Calculated properties

| Crystal | Space group | Method | Energy of mixing from SnGeSb4Te8 and SnGeSb4S8 in the Cm structure [meV/atom] |
|---|---|---|---|
| monoclinic SnGeSb4Te2S6 | Cm, #8 | rev-vdW-DF2 | -5.898 |